DFT results

r2SCAN gives ZrHf2SiO8 in Pmmm a highest phonon frequency at q = 0 for the cell used in the calculation of 894.9 cm^-1.
PET-OMat-S (machine-learned potential) predicts that Co$_2$Ni$_2$As$_3$P in Pmm2, #25 has a highest phonon frequency at q = 0 for the cell used in the calculation of 343.3 cm^-1.
PBEsol gives cubic GeTe a highest phonon frequency at q = 0 for the cell used in the calculation of 90.95 cm^-1.
PET-OMat-S (machine-learned potential) predicts that Hf3Si3N8 in Imm2 has a highest phonon frequency at q = 0 for the cell used in the calculation of 962.7 cm^-1.
PET-OMat-S (machine-learned potential) gives Ti3AlN in Pm-3m a highest phonon frequency at q = 0 for the cell used in the calculation of 634.1 cm^-1.
PBEsol predicts that HfGeSi$_4$N$_8$ in I-4, #82 has a highest phonon frequency at q = 0 for the cell used in the calculation of 931.8 cm^-1.
rev-vdW-DF2 gives ordered Sn$_{0.75}$Ge$_{0.25}$Se in Pm-3m, #221 a highest phonon frequency at q = 0 for the cell used in the calculation of 99.42 cm^-1.
PET-OMat-S (machine-learned potential) predicts that In$_2$Ga$_2$As$_3$P in Fmm2, #42 has a highest phonon frequency at q = 0 for the cell used in the calculation of 306.2 cm^-1 and an excess enthalpy over a mechanical mixture of P-4m2 InGaAs$_2$ and P-4m2 InGaP$_2$ of 3.836 meV atom⁻¹.
PET-OMAD-S (machine-learned potential) gives AlN in F-43m a highest phonon frequency at q = 0 for the cell used in the calculation of 696.0 cm^-1.
PBEsol gives ordered Mg$_{0.75}$Cd$_{0.25}$F$_2$ in Pm-3m, #221 a highest phonon frequency at q = 0 for the cell used in the calculation of 485.5 cm^-1.
PET-MAD-S 1.6 (machine-learned potential) predicts that MgCdSSe in P3m1, #156 has a highest phonon frequency at q = 0 for the cell used in the calculation of 332.8 cm^-1.
PET-MAD-S 1.6 (machine-learned potential) gives Rb2AgInBrCl5 in I4mm a highest phonon frequency at q = 0 for the cell used in the calculation of 285.7 cm^-1.
MACE-MPA-0+D3(BJ) (machine-learned potential) gives Li$_2$CaNb$_2$O$_7$ in Cmcm, #63 a highest phonon frequency at q = 0 for the cell used in the calculation of 870.9 cm^-1.
PET-MAD-S 1.6 (machine-learned potential) gives HfGeO4 in Cmmm a highest phonon frequency at q = 0 for the cell used in the calculation of 827.1 cm^-1.
PBEsol predicts that alpha-LiGaO$_2$ in R-3m, #166 has a highest phonon frequency at q = 0 for the cell used in the calculation of 565.1 cm^-1.
PET-MAD-S 1.6+D3(BJ) (machine-learned potential) predicts that an ultrathin sheet of ZrF$_2$ has a highest phonon frequency at q = 0 for the cell used in the calculation of 493.5 cm^-1.
PBEsol gives In$_2$GaAlAs$_4$ in Pmm2, #25 a highest phonon frequency at q = 0 for the cell used in the calculation of 337.6 cm^-1.
PET-OMAD-S (machine-learned potential) predicts that BaGa$_3$Au$_2$ in P-3m1, #164 has a highest phonon frequency at q = 0 for the cell used in the calculation of 163.0 cm^-1.
PBE predicts that Cd2SeS in P-4m2 has a highest phonon frequency at q = 0 for the cell used in the calculation of 253.4 cm^-1 and an excess enthalpy over a mechanical mixture of F-43m CdSe and F-43m CdS of 6.019 meV atom⁻¹.
PBE gives ordered In$_{0.5}$Al$_{0.5}$N in P3m1, #156 a highest phonon frequency at q = 0 for the cell used in the calculation of 690.7 cm^-1.
PBE gives InAs a highest phonon frequency at q = 0 for the cell used in the calculation of 198.0 cm^-1.
PBE predicts that Al$_2$MgO$_4$ spinel has a highest phonon frequency at q = 0 for the cell used in the calculation of 735.4 cm^-1.
r2SCAN gives an ultrathin sheet of ordered Mo$_{0.5}$W$_{0.5}$Te$_2$ a highest phonon frequency at q = 0 for the cell used in the calculation of 284.1 cm^-1.
SevenNet-0 (machine-learned potential) gives Sn3Si in P-4m2 a highest phonon frequency at q = 0 for the cell used in the calculation of 301.4 cm^-1 and a mixing energy relative to Si and Sn in the Fd-3m structure of 116.8 meV atom⁻¹.
MACE-MPA-0 (machine-learned potential) gives ordered Si$_{0.375}$Ge$_{0.625}$ in P-43m, #215 a highest phonon frequency at q = 0 for the cell used in the calculation of 332.4 cm^-1 and a mixing energy relative to Ge and Si in the Fd-3m structure of 16.76 meV atom⁻¹.
PBEsol gives ordered Ga$_{0.5}$Al$_{0.5}$N in R-3m, #166 a highest phonon frequency at q = 0 for the cell used in the calculation of 684.5 cm^-1.
PBE+D3(BJ) gives KInTe$_2$ in I4/mcm, #140 a highest phonon frequency at q = 0 for the cell used in the calculation of 184.9 cm^-1.
MACE-MPA-0+D3(BJ) (machine-learned potential) gives TaVNb2O10 in Cm a highest phonon frequency at q = 0 for the cell used in the calculation of 965.6 cm^-1.
SevenNet-l3i5 (machine-learned potential) gives LuYIr6B3C in P-6m2 a highest phonon frequency at q = 0 for the cell used in the calculation of 747.6 cm^-1.
GFN1-xTB (tight binding) predicts that ordered Al$_{0.75}$Ga$_{0.25}$As in P-43m, #215 has a highest phonon frequency at q = 0 for the cell used in the calculation of 340.0 cm^-1.
SevenNet-0 (machine-learned potential) gives CaAlBSnO$_6$ in R3, #146 a highest phonon frequency at q = 0 for the cell used in the calculation of 1068 cm^-1.
SevenNet-0 (machine-learned potential) predicts that ordered Sn$_{0.5}$Si$_{0.5}$ in F-43m, #216 has a highest phonon frequency at q = 0 for the cell used in the calculation of 348.1 cm^-1 and a mixing energy relative to Si and Sn in the Fd-3m structure of 165.3 meV atom⁻¹.